* beta-Zr₂N₂S, sheared by +2.25% between the [11̄00] and [112̄0] axes: DFT (PBEsol) CBM effective mass 0.42 mₑ
* zircon-type scandium(III) phosphate, [110] axis strained uniaxially by +0.75%: DFT (PBEsol) energy relative to the unstrained structure 0.093 meV/atom, uniaxial stress σ (positive in tension) 0.845 GPa
* CaCu₂O₄ (calcium copper oxide) [I4₁/a]: MACE-MPA-0 (machine-learned potential) volume 11.5 Å3/atom
* SnSiO4 [Pmma], at 6 GPa: DFT (PBE) (remark: doubtful) hole effective mass (harmonic mean over directions) 1.519 mₑ
* Cr₂AlTaSe₆ (chromium aluminum tantalum selenide) [R3]: DFT (PBEsol) average DOS within approximately ±0.2 eV of the Fermi level 0.366 states/eV per atom, spin polarization near E_F -10.26 %, largest single-site spin moment (m_max) 2.707 μB
* Ge₂Y₂Te₅ [P3̄m1]: r²SCAN+rVV10 volume 30.9 Å3/atom
* intermetallic LaCeCu₂Sn₂ [P3̄m1], +3% (112̄0) biaxial strain, out-of-plane dimension fixed: DFT (PBE) magnetization M 0.15 μB/atom
* AlAsS2Se2 [P-4], +2% uniaxial strain along [110]: PBE+D3(BJ) (remark: doubtful: the differences between the cells may be largely numerical noise or rounding) CBM effective mass 0.75 mₑ
* MgZnTe2 [P-4m2]: PBE+D3 volume 30.8 Å3/atom
* Mo₂Ru₂NiSi₄ (molybdenum ruthenium nickel silicide) [P3m1]: DFT (PBEsol) volume 15.0 Å3/atom
* InGaAs2 [Aem2], -0.5% uniaxial strain along [001]: DFT (PBEsol) volume 25.4 Å3/atom
* TaHfC₂ (tantalum hafnium carbide) [P6̄m2], fixed TaNbC₂ cell: WC calculated energy band gap 0.00 eV